Relaxed structures from a DFT study of N on O's site near the interface of amorphous HfO2 on amorphous InGa3Zn2O8

They can include metastable forms and reference structures, such as a clean host or a free molecule. Learned potentials proposed many of the starting structures, and made any amorphous part.

A periodic cell (Ga30Hf40In10NO159Zn20, charge +2, net moment 1 μB), relaxed in r2SCAN:
260
Lattice="11 0 0 0 11 0 0 0 25.96" pbc="T T T"
O 6.343 8.384 0.006
Ga 0.888 4.883 0.215
O 0.656 1.419 0.447
Ga 1.87 9.377 0.567
O 4.411 10.936 0.642
O 4.577 5.721 0.749
O 0.51 8.146 0.873
O 3.491 8.448 0.899
Zn 4.908 1.83 0.969
In 9.7 2.432 1.016
O 10.338 5.86 0.962
O 7.773 9.928 1.342
O 1.909 5.633 1.625
O 7.253 5.846 1.74
Zn 7.371 0.811 1.785
Zn 7.165 7.952 1.782
In 9.87 9.778 1.829
O 1.135 10.415 1.934
O 3.279 1.981 2.09
Zn 5.796 4.548 2.061
Ga 4.614 9.78 2.105
Ga 1.489 1.349 2.155
O 6.295 2.617 2.165
Zn 2.789 3.869 2.258
Ga 0.564 6.836 2.291
O 9.445 0.85 2.41
In 3.551 6.816 2.445
O 9.097 7.742 2.364
O 0.911 3.197 2.495
O 8.959 3.696 2.499
Ga 8.988 5.572 2.562
O 5.366 8.1 2.808
O 5.858 0.062 2.999
O 1.786 7.89 3.19
O 4.21 4.784 3.289
O 3.444 10.191 3.47
Zn 7.64 2.885 3.634
O 10.699 5.81 3.569
Zn 4.139 1.05 3.694
Ga 1.593 9.724 3.697
O 1.254 0.8 4.043
Ga 0.448 4.176 4.007
O 10.376 9.629 3.965
O 8.287 5.971 4.339
In 10.154 0.792 4.434
In 9.13 7.915 4.507
Ga 6.794 10.644 4.513
O 3.759 6.929 4.682
Ga 5.608 7.836 4.673
O 7.2 8.892 4.715
O 8.064 1.014 4.81
O 10.373 2.978 4.932
Ga 3.677 5.043 5.074
O 3.696 2.142 5.164
O 1.863 4.659 5.163
O 6.828 3.458 5.264
O 1.758 9.396 5.541
Ga 7.381 5.153 5.688
O 6.042 6.401 5.726
Ga 2.92 8.066 5.867
O 5.856 0.353 5.95
In 1.981 1.32 5.995
Zn 5.105 2.861 6.223
O 4.698 8.736 6.279
O 10.885 0.241 6.441
O 9.785 7.868 6.475
Ga 7.444 1.409 6.576
Zn 0.156 9.203 6.597
Ga 10.405 3.41 6.703
O 4.225 4.536 6.769
Zn 1.707 5.176 7.145
Ga 4.795 10.404 7.111
O 10.767 5.105 7.218
O 3.11 0.112 7.337
O 1.021 2.655 7.295
O 2.216 7.175 7.277
O 9.019 2.369 7.389
O 8.115 5.237 7.409
Zn 5.737 7.25 7.389
O 8.18 10.817 7.473
Ga 9.54 6.444 7.605
O 6.354 2.382 7.683
Ga 9.792 0.615 7.852
O 7.208 7.83 8.46
O 0.624 9.446 8.522
Ga 4.331 4.522 8.724
Ga 7.432 9.61 8.697
O 4.651 6.599 8.834
Ga 2.221 10.344 8.764
O 5.715 10.462 8.751
In 7.74 3.608 8.901
O 2.509 5.105 8.963
Ga 2.954 7.248 8.993
Zn 0.778 2.191 9.094
Zn 5.524 1.486 9.235
O 4.01 2.732 9.161
O 10.063 6.989 9.329
O 3.463 9.127 9.344
O 10.136 1.067 9.555
O 6.056 4.628 9.59
O 1.846 0.692 9.912
Ga 0.293 8.264 9.884
O 8.597 9.832 10.134
In 6.335 6.647 10.203
O 7.353 1.96 10.287
O 1.701 7.111 10.343
O 9.126 4.191 10.375
O 1.013 3.226 10.629
Ga 4.674 9.929 10.636
Ga 1.7 5.088 10.685
Ga 8.709 0.695 10.764
Ga 9.517 5.931 10.802
O 4.758 0.805 11.006
In 3.041 2.199 10.955
O 6.093 8.738 11.054
O 8.129 6.98 11.316
Zn 0.704 0.217 11.446
O 0.433 9.259 11.484
O 3.164 4.267 11.557
Ga 7.889 8.866 11.633
O 0.093 5.45 11.685
Zn 6.13 2.225 11.807
In 10.332 3.218 11.957
O 5.265 6.396 11.961
N 7.477 10.935 12.085
O 10.031 1.046 12.207
O 3.764 9.309 12.163
O 2.177 1.024 12.607
Ga 4.506 4.917 12.568
Ga 1.182 8.139 12.752
Zn 5.124 8.078 12.825
O 6.96 0.794 13.01
O 2.163 6.595 13.048
O 5.453 3.408 13.113
O 8.584 8.982 13.298
O 0.921 3.456 13.494
O 10.696 7.359 13.54
Zn 3.162 10.433 13.47
O 9.463 4.341 13.572
Zn 9.689 10.477 13.587
Hf 0.301 5.447 13.848
O 1.994 8.838 14.348
Hf 1.852 1.971 14.409
O 4.141 5.345 14.368
Zn 9.176 7.692 14.629
Hf 3.109 7.024 14.823
O 4.961 7.956 14.777
O 0.141 10.736 14.859
Hf 6.987 0.87 14.999
O 2.945 0.254 15.163
Hf 5.053 3.824 15.285
O 5.287 1.848 15.361
O 8.512 2.267 15.382
O 1.631 5.683 15.404
O 8.535 10.694 15.418
Hf 8.689 4.29 15.5
O 6.84 4.922 15.508
O 5.741 10.374 15.478
O 2.987 3.132 15.567
O 10.046 5.825 15.585
O 0.708 1.896 16.015
O 7.974 7.781 16.114
Hf 9.919 0.93 16.207
Hf 1.226 9.558 16.19
Hf 6.155 8.607 16.384
Hf 4.308 0.335 16.682
O 2.587 7.846 16.676
O 10.855 8.069 16.666
O 0.009 4.028 17.09
Hf 0.567 6.125 17.052
Hf 1.842 3.082 17.342
O 5.23 4.02 17.278
O 8.4 4.327 17.55
O 5.375 7.089 17.505
O 10.403 10.405 17.533
O 2.391 10.455 17.61
O 5.979 1.101 17.699
Hf 9.064 8.473 17.815
O 4.851 9.633 17.798
Hf 6.743 5.519 17.86
O 7.432 9.627 17.944
O 9.424 1.787 17.975
O 3.476 1.87 17.971
O 2.155 4.965 18.056
Hf 3.608 8.038 18.473
O 8.147 6.851 18.683
O 0.994 1.826 18.771
Hf 9.983 3.646 18.832
Hf 5.271 2.772 18.897
O 10.68 5.794 18.887
O 1.613 7.597 19.054
Hf 10.138 0.441 19.319
Hf 6.514 10.954 19.331
Hf 2.632 0.529 19.457
O 6.108 4.705 19.544
O 10.082 8.431 19.575
O 3.82 6.452 19.715
O 6.957 2.049 19.855
O 4.633 0.908 20.031
Hf 1.73 5.68 19.962
O 3.268 9.45 20.05
O 8.774 4.524 20.172
O 0.824 10.712 20.18
O 8.423 10.776 20.152
O 0.663 3.975 20.313
Hf 9.416 6.471 20.441
O 9.837 2.097 20.527
O 4.167 3.416 20.482
Hf 0.905 8.74 20.619
O 6.169 9.749 20.992
O 2.339 1.64 21.22
Hf 4.731 5.305 21.233
Hf 7.636 3.268 21.321
O 0.369 6.775 21.314
O 8.053 7.676 21.339
Hf 0.543 2.404 21.56
O 2.638 5.568 21.768
Hf 4.369 9.038 21.873
Hf 8.134 9.61 21.867
O 6.627 4.886 22.047
O 5.3 7.175 22.042
O 10.295 9.466 21.974
Hf 4.212 2.019 22.073
O 2.312 8.408 22.146
O 9.122 5.647 22.42
O 6.231 2.145 22.514
O 4.194 10.956 22.525
O 4.243 3.988 22.94
O 8.708 2.842 22.985
Hf 7.256 6.653 22.96
Hf 1.665 6.74 23.123
O 0.508 3.54 23.173
O 0.424 0.982 23.273
O 7.28 8.679 23.54
O 8.7 10.781 23.504
Hf 10.694 10.179 23.78
Hf 9.65 4.426 23.929
O 0.388 8.224 24.002
O 4.305 8.918 24.015
O 3.21 1.737 24.064
Hf 7.138 2.179 24.405
O 3.149 6.349 24.424
O 0.346 5.811 24.532
O 5.849 5.951 24.499
O 6.096 0.305 24.636
Hf 3.957 10.859 24.568
Hf 1.3 2.2 24.697
O 8.57 6.463 24.708
Hf 4.189 4.48 24.834
O 1.943 10.34 24.976
O 8.095 3.865 25.17
Hf 7.529 9.978 25.184
O 5.479 2.997 25.406
Hf 10.226 7.374 25.413
Hf 4.69 7.465 25.361
O 10.719 3.523 25.543
O 9.624 9.413 25.494
O 2.383 3.828 25.58
Zn 7.255 5.456 25.843
O 8.207 1.207 25.884

A periodic cell (Ga30Hf40In10NO159Zn20, charge +3), relaxed in r2SCAN:
260
Lattice="11 0 0 0 11 0 0 0 25.96" pbc="T T T"
Ga 0.891 4.865 0.222
O 0.649 1.406 0.433
Ga 1.88 9.362 0.554
O 4.427 10.929 0.625
O 4.584 5.709 0.731
O 0.537 8.115 0.857
O 3.503 8.44 0.884
Zn 4.916 1.824 0.965
In 9.687 2.426 1.002
O 10.345 5.84 0.959
O 7.771 9.919 1.335
O 1.923 5.621 1.623
O 7.261 5.836 1.729
Zn 7.371 0.801 1.789
Zn 7.173 7.94 1.768
In 9.874 9.775 1.814
O 1.136 10.404 1.91
Ga 1.492 1.344 2.136
O 3.282 1.974 2.072
Zn 5.81 4.54 2.057
Ga 4.628 9.774 2.091
O 6.303 2.61 2.163
Zn 2.801 3.86 2.266
Ga 0.58 6.825 2.289
O 9.107 7.732 2.338
O 9.438 0.845 2.396
In 3.564 6.811 2.434
O 0.918 3.196 2.478
O 8.963 3.685 2.495
Ga 8.997 5.56 2.553
O 5.379 8.094 2.791
O 5.864 0.057 3.002
O 1.8 7.879 3.19
O 4.228 4.781 3.28
O 3.448 10.183 3.444
Zn 7.647 2.881 3.637
O 10.707 5.805 3.564
Zn 4.138 1.039 3.677
Ga 1.595 9.719 3.674
O 10.393 9.62 3.939
O 1.26 0.797 4.016
Ga 0.459 4.17 3.996
O 8.291 5.962 4.327
In 10.162 0.787 4.409
In 9.139 7.911 4.479
Ga 6.799 10.647 4.519
O 3.79 6.93 4.672
Ga 5.628 7.833 4.655
O 7.213 8.895 4.705
O 8.08 1.002 4.819
O 10.387 2.971 4.923
O 1.884 4.657 5.148
Ga 3.699 5.041 5.064
O 3.707 2.125 5.152
O 6.86 3.439 5.287
O 1.784 9.419 5.521
Ga 7.392 5.152 5.689
O 6.074 6.422 5.732
Ga 2.946 8.085 5.836
O 5.874 0.371 5.963
In 1.986 1.302 5.971
Zn 5.122 2.827 6.215
O 4.718 8.759 6.269
O 10.881 0.222 6.403
O 9.809 7.865 6.438
Ga 7.464 1.421 6.579
Zn 0.185 9.19 6.574
Ga 10.426 3.392 6.695
O 4.276 4.518 6.741
Zn 1.72 5.193 7.11
Ga 4.803 10.424 7.114
O 10.786 5.089 7.209
O 2.221 7.195 7.239
O 3.118 0.124 7.334
O 1.028 2.623 7.286
O 9.033 2.364 7.39
O 8.119 5.264 7.415
Zn 5.804 7.315 7.372
O 8.172 10.819 7.525
Ga 9.574 6.44 7.555
O 6.377 2.373 7.716
Ga 9.809 0.596 7.818
O 7.201 7.904 8.536
O 0.645 9.462 8.501
Ga 4.352 4.511 8.681
O 4.681 6.619 8.776
Ga 7.403 9.683 8.784
Ga 2.235 10.366 8.762
O 5.685 10.499 8.781
In 7.728 3.594 8.901
O 2.549 5.114 8.907
Ga 2.985 7.258 8.938
Zn 0.774 2.172 9.09
O 4.037 2.721 9.147
Zn 5.549 1.494 9.287
O 10.081 7.046 9.271
O 3.467 9.136 9.352
O 10.167 1.011 9.518
O 6.053 4.628 9.586
O 1.87 0.699 9.93
Ga 0.355 8.271 9.86
In 6.301 6.654 10.17
O 9.164 4.19 10.277
O 1.737 7.104 10.287
O 8.502 9.927 10.311
O 7.356 1.892 10.406
O 1.049 3.285 10.568
Ga 1.726 5.127 10.632
Ga 9.551 5.929 10.674
Ga 4.649 9.938 10.661
Ga 8.781 0.753 10.805
In 3.05 2.244 10.925
O 4.777 0.813 11.084
O 6.128 8.846 11.123
O 8.137 6.901 11.244
Zn 0.695 0.247 11.462
O 3.186 4.324 11.519
O 0.406 9.284 11.458
O 0.085 5.504 11.631
Ga 7.93 8.699 11.615
In 10.365 3.328 11.9
Zn 6.11 2.087 11.954
O 5.278 6.479 11.95
O 10.111 1.267 12.096
O 3.761 9.311 12.188
Ga 4.547 4.965 12.507
O 2.187 1.094 12.585
N 8.187 0.347 12.802
Ga 1.062 8.236 12.822
Zn 5.207 8.155 12.877
O 2.034 6.666 13.044
O 5.451 3.453 13.082
O 7.266 0.997 13.343
O 0.954 3.587 13.447
O 8.05 8.783 13.412
Zn 3.141 10.47 13.444
O 10.524 7.454 13.512
O 9.46 4.384 13.55
Hf 0.266 5.531 13.808
Zn 9.297 10.141 13.992
Hf 1.929 2.131 14.329
O 4.124 5.389 14.304
O 1.952 8.865 14.375
Zn 8.964 7.472 14.617
Hf 3.061 7.038 14.79
O 4.906 7.983 14.797
O 10.962 10.53 14.905
O 2.886 0.319 15.102
O 5.242 1.877 15.228
Hf 5.064 3.863 15.211
O 8.597 2.249 15.444
O 1.588 5.701 15.373
Hf 8.726 4.268 15.488
O 6.877 4.91 15.451
O 5.696 10.422 15.482
O 3.012 3.228 15.577
O 10.018 5.848 15.571
Hf 6.947 0.994 15.739
O 8.442 10.659 15.723
O 0.748 1.886 15.878
Hf 10.002 0.907 16.213
O 7.896 7.722 16.18
Hf 1.134 9.482 16.233
Hf 6.094 8.628 16.37
Hf 4.162 0.308 16.621
O 2.527 7.799 16.676
O 10.794 8.02 16.73
O 10.988 3.997 17.05
Hf 0.557 6.111 17.056
O 5.303 3.982 17.226
Hf 1.829 3.079 17.314
O 8.393 4.319 17.539
O 5.341 7.087 17.5
O 6.057 1.096 17.591
O 10.46 10.388 17.57
O 2.35 10.464 17.564
O 4.769 9.631 17.742
Hf 6.743 5.533 17.826
Hf 9.008 8.461 17.842
O 3.496 1.861 17.923
O 9.414 1.744 17.977
O 2.142 4.944 18.044
O 7.357 9.603 18.012
Hf 3.582 8.009 18.461
O 0.999 1.799 18.707
O 8.138 6.832 18.708
Hf 9.97 3.624 18.824
Hf 5.261 2.805 18.889
O 10.666 5.758 18.881
O 1.589 7.578 19.049
Hf 10.129 0.411 19.336
Hf 2.627 0.514 19.438
Hf 6.502 10.944 19.383
O 6.07 4.729 19.506
O 10.057 8.43 19.585
O 3.793 6.436 19.712
O 6.945 2.059 19.809
O 4.649 0.891 19.954
Hf 1.715 5.66 19.965
O 3.256 9.442 20.025
O 8.762 4.498 20.159
O 0.83 10.708 20.186
O 8.404 10.787 20.183
O 0.664 3.942 20.289
Hf 9.407 6.447 20.443
O 9.847 2.082 20.518
O 4.17 3.407 20.471
Hf 0.892 8.726 20.619
O 6.167 9.743 21.002
O 2.35 1.64 21.18
Hf 4.723 5.308 21.228
Hf 7.631 3.253 21.322
O 0.361 6.756 21.307
O 8.053 7.66 21.341
Hf 0.546 2.385 21.561
O 2.627 5.545 21.765
Hf 4.351 9.024 21.87
Hf 8.148 9.589 21.884
O 6.624 4.871 22.023
O 5.295 7.167 22.031
O 10.302 9.456 21.974
Hf 4.204 2.024 22.083
O 2.308 8.389 22.132
O 9.114 5.619 22.406
O 6.227 2.125 22.487
O 4.181 10.952 22.5
O 4.245 3.981 22.932
O 8.7 2.828 22.98
Hf 7.259 6.636 22.959
Hf 1.661 6.72 23.125
O 0.505 3.53 23.162
O 0.438 0.969 23.259
O 7.294 8.659 23.543
O 8.716 10.764 23.51
Hf 10.712 10.165 23.787
Hf 9.649 4.415 23.931
O 3.211 1.731 24.045
O 0.388 8.207 23.997
O 4.307 8.912 23.999
Hf 7.135 2.161 24.397
O 3.155 6.341 24.411
O 0.346 5.795 24.529
O 5.856 5.938 24.485
O 6.099 0.288 24.605
Hf 3.963 10.852 24.555
Hf 1.299 2.194 24.692
O 8.581 6.432 24.697
Hf 4.19 4.472 24.835
O 1.946 10.328 24.962
O 8.1 3.841 25.173
Hf 7.535 9.972 25.185
O 5.48 2.981 25.391
Hf 10.23 7.357 25.417
Hf 4.697 7.457 25.351
O 10.721 3.509 25.534
O 9.636 9.401 25.499
O 2.384 3.818 25.567
Zn 7.257 5.438 25.835
O 8.197 1.188 25.873
O 6.348 8.374 25.953

A periodic cell (Ga30Hf40In10NO159Zn20, charge +3, net moment 2 μB), relaxed in r2SCAN:
260
Lattice="11 0 0 0 11 0 0 0 25.96" pbc="T T T"
O 6.297 8.375 0.025
Ga 0.848 4.846 0.223
O 0.615 1.389 0.403
Ga 1.841 9.334 0.559
O 4.386 10.923 0.631
O 4.529 5.702 0.743
O 0.502 8.087 0.87
O 3.465 8.429 0.898
Zn 4.881 1.816 0.972
In 9.65 2.41 0.991
O 10.308 5.819 0.955
O 7.738 9.902 1.367
O 1.88 5.604 1.63
O 7.222 5.819 1.718
Zn 7.339 0.791 1.807
Zn 7.129 7.92 1.783
In 9.839 9.744 1.823
O 1.099 10.388 1.906
Zn 5.758 4.54 2.047
Ga 1.449 1.327 2.114
O 3.24 1.962 2.074
Ga 4.589 9.766 2.099
O 6.25 2.615 2.174
Zn 2.762 3.846 2.261
Ga 0.544 6.808 2.301
O 9.419 0.829 2.378
In 3.521 6.801 2.442
O 9.057 7.697 2.364
O 0.869 3.18 2.45
O 8.919 3.675 2.481
Ga 8.95 5.551 2.562
O 5.338 8.084 2.803
O 5.821 0.05 2.999
O 1.758 7.869 3.205
O 4.185 4.768 3.285
O 3.408 10.175 3.455
Zn 7.6 2.883 3.628
O 10.659 5.788 3.564
Zn 4.095 1.036 3.69
Ga 1.553 9.714 3.676
O 10.341 9.603 3.942
O 1.212 0.787 4.003
Ga 0.417 4.151 3.973
O 8.245 5.926 4.346
In 10.116 0.772 4.392
In 9.084 7.892 4.501
Ga 6.75 10.643 4.527
O 3.747 6.917 4.676
Ga 5.581 7.826 4.665
O 7.164 8.893 4.724
O 8.032 1.006 4.768
O 10.347 2.959 4.906
O 1.831 4.651 5.134
Ga 3.646 5.029 5.061
O 3.633 2.138 5.152
O 6.851 3.383 5.337
O 1.724 9.413 5.525
Ga 7.343 5.131 5.719
O 6.035 6.413 5.741
Ga 2.893 8.081 5.824
O 5.793 0.418 5.924
In 1.911 1.306 5.962
Zn 5.002 2.805 6.288
O 4.665 8.764 6.256
O 10.838 0.227 6.399
Ga 7.39 1.558 6.485
O 9.74 7.876 6.464
Zn 0.134 9.185 6.595
Ga 10.373 3.427 6.668
O 4.23 4.536 6.742
Zn 1.656 5.199 7.092
Ga 4.727 10.448 7.071
O 10.72 5.121 7.187
O 2.17 7.193 7.228
O 3.036 0.13 7.333
O 8.966 2.413 7.346
O 0.969 2.65 7.266
O 8.057 5.274 7.449
Zn 5.751 7.312 7.379
O 8.09 10.873 7.437
Ga 9.508 6.459 7.598
O 6.322 2.391 7.734
Ga 9.713 0.646 7.755
O 7.171 7.917 8.515
O 0.577 9.432 8.526
Ga 4.287 4.522 8.693
Ga 7.325 9.716 8.67
O 5.611 10.494 8.723
O 4.631 6.62 8.789
Ga 2.155 10.361 8.763
In 7.674 3.614 8.929
O 2.473 5.104 8.885
Ga 2.932 7.256 8.923
Zn 0.718 2.178 9.059
O 3.965 2.714 9.083
Zn 5.491 1.479 9.264
O 10.035 7.026 9.321
O 3.397 9.131 9.33
O 10.081 1.095 9.454
O 5.991 4.632 9.595
O 1.746 0.683 9.937
Ga 0.327 8.245 9.905
In 6.271 6.653 10.178
O 8.329 10.05 10.235
O 9.11 4.18 10.332
O 1.72 7.083 10.3
O 7.26 1.936 10.444
O 0.97 3.267 10.563
Ga 1.656 5.127 10.621
Ga 8.712 0.824 10.67
Ga 9.485 5.922 10.748
Ga 4.551 9.91 10.66
In 2.985 2.211 10.854
O 4.665 0.78 10.984
O 6.035 8.775 11.102
O 8.095 6.972 11.288
O 3.149 4.315 11.425
O 0.463 9.237 11.499
Zn 0.692 0.181 11.574
Ga 7.874 8.801 11.558
O 0.051 5.526 11.658
In 10.376 3.248 11.945
Zn 5.979 1.967 12.041
O 5.288 6.347 11.971
O 9.89 1.102 12.137
O 3.599 9.28 12.16
Ga 4.422 4.899 12.546
O 2.174 1.067 12.6
Zn 5.031 8.071 12.761
Ga 1.22 8.221 12.85
N 6.991 0.577 13.086
O 2.133 6.605 13.073
O 8.582 9.299 13.103
O 4.908 3.148 13.172
O 6.172 10.659 13.173
O 1.123 3.641 13.363
O 9.431 4.322 13.473
Zn 3.196 10.447 13.564
Zn 8.993 0.112 13.659
O 10.714 7.461 13.688
Hf 0.245 5.488 13.823
Hf 2.478 2.388 14.131
O 4.363 5.446 14.344
O 2.134 8.809 14.436
Zn 9.188 8.174 14.519
O 4.934 8.131 14.725
Hf 3.127 6.945 14.839
O 3.619 0.653 14.954
O 0.576 10.657 15.127
O 6.87 2.585 15.298
Hf 5.376 3.93 15.303
O 9.338 2.196 15.408
Hf 8.641 4.086 15.388
O 1.644 5.621 15.389
O 1.239 2.116 15.601
O 6.936 5.245 15.643
O 10.045 5.563 15.568
O 8.984 10.76 15.551
O 3.46 3.284 15.683
O 6.152 10.619 15.799
O 8.009 8.071 16.026
Hf 6.114 8.614 16.236
Hf 7.652 1.015 16.344
Hf 10.703 0.998 16.318
Hf 1.26 9.306 16.352
Hf 4.414 0.285 16.738
O 2.758 7.737 16.714
O 10.841 7.84 16.694
Hf 0.455 5.88 17.006
O 0.078 3.8 17.145
Hf 2.04 3.091 17.222
O 5.367 4.027 17.313
O 8.425 4.155 17.502
O 5.496 7.105 17.503
O 2.632 10.364 17.49
O 10.682 10.216 17.57
O 6.025 1.22 17.721
Hf 9.164 8.52 17.732
Hf 6.839 5.507 17.838
O 9.203 1.49 17.877
O 5.074 9.599 17.882
O 3.532 1.845 17.985
O 2.171 4.963 18.015
O 7.931 10.124 18.136
O 0.955 1.571 18.215
Hf 3.698 8.007 18.494
O 8.249 6.873 18.587
Hf 9.968 3.444 18.79
O 10.703 5.738 18.899
Hf 5.264 2.848 18.956
O 1.645 7.63 19.084
Hf 9.886 0.117 19.286
Hf 2.592 0.46 19.388
Hf 6.492 10.993 19.52
O 6.147 4.712 19.601
O 10.02 8.596 19.597
O 3.826 6.418 19.696
O 6.932 2.089 19.879
Hf 1.685 5.64 19.909
O 4.625 0.91 20.032
O 3.248 9.485 20.035
O 8.826 4.44 20.135
O 0.761 10.72 20.11
O 0.712 3.812 20.187
O 9.947 1.918 20.307
Hf 9.4 6.425 20.417
O 4.108 3.44 20.487
O 8.289 10.934 20.519
Hf 0.903 8.752 20.615
O 6.122 9.679 21.02
O 2.297 1.613 21.092
Hf 7.553 3.36 21.327
Hf 4.667 5.318 21.26
O 0.309 6.767 21.274
O 8.041 7.63 21.341
Hf 0.489 2.291 21.519
O 2.573 5.562 21.731
Hf 4.321 9.028 21.898
O 10.291 9.445 22.024
Hf 8.148 9.551 21.968
Hf 4.145 2.014 22.067
O 6.535 4.886 22.111
O 5.251 7.168 22.067
O 2.278 8.392 22.14
O 9.05 5.569 22.366
O 6.153 2.153 22.495
O 4.14 10.952 22.517
O 8.676 2.798 22.906
O 4.161 3.981 22.943
Hf 7.223 6.634 22.973
O 0.444 3.49 23.11
Hf 1.624 6.712 23.118
O 0.427 0.934 23.241
O 7.249 8.636 23.59
O 8.707 10.735 23.589
Hf 10.712 10.144 23.834
Hf 9.624 4.378 23.886
O 3.155 1.721 24.033
O 0.37 8.182 24.022
O 4.271 8.915 24.02
Hf 7.086 2.133 24.372
O 3.118 6.338 24.402
O 0.309 5.763 24.506
O 5.822 5.932 24.517
O 6.062 0.268 24.602
Hf 3.92 10.851 24.567
Hf 1.252 2.199 24.665
O 8.556 6.406 24.677
Hf 4.152 4.463 24.841
O 1.9 10.297 24.963
O 8.061 3.812 25.115
Hf 7.502 9.966 25.227
O 5.44 2.962 25.384
Hf 10.198 7.322 25.421
Hf 4.662 7.449 25.36
O 10.675 3.496 25.516
O 9.604 9.357 25.538
O 2.34 3.809 25.563
Zn 7.244 5.399 25.828
O 8.134 1.18 25.893
